Calculated properties

BOF (Cmc21) by r2SCAN+rVV10 -> calculated density 2.59 g/cc, signed distance to the hull of all other phases (positive above) 20 meV per atom, cohesive energy E_c 6.10 eV atom⁻¹
RbBr2Cl (P4mm) by r2SCAN+rVV10 -> calculated density 3.06 g/cc, signed distance to the hull of all other phases (positive above) 58 meV per atom, cohesive energy E_c 2.39 eV atom⁻¹
LiPd3 (Pm-3m) by DFT (PBEsol) -> average volume per atom 13.9 Å^3/atom
beta-NaBH4 (P42/nmc) by DFT (PBE) -> average volume per atom 9.3 Å^3/atom
P2BrCl7 (Cm) by r2SCAN+D4 -> calculated density 2.13 g/cc, signed distance to the hull of all other phases (positive above) 49 meV per atom
NbCoSn half-Heusler by DFT (r2SCAN) -> E_f -0.30 eV atom⁻¹
K6LaSb3 (Cmc21) by r2SCAN+rVV10 -> calculated density 2.97 g/cc, signed distance to the hull of all other phases (positive above) 91 meV per atom, cohesive energy E_c 2.47 eV atom⁻¹
NaBaAs (P-62m) by r2SCAN+rVV10 -> E_f -1.08 eV atom⁻¹
TlOF (Pbcm) by DFT (r2SCAN) -> calculated density 9.49 g/cc, cohesive energy E_c 3.28 eV atom⁻¹ [measured: TlOF (cubic, I213): density 9.9 g/cm³]
K3BAs2 (C2/c) by DFT (PBE) -> average volume per atom 32.0 Å^3/atom
NaCoS2 (Pna21) by r2SCAN+rVV10 -> theoretical electronic band gap 0.00 eV
Rb2FeF4 (I4/mmm) by DFT (r2SCAN) -> average volume per atom 17.3 Å^3/atom